Calculations on the orthorhombic intermetallic Ti3AgAu2Al3 (311) surface in Cmcm with r2SCAN meta-GGA yield a surface energy σ of 1.27 J/m^2.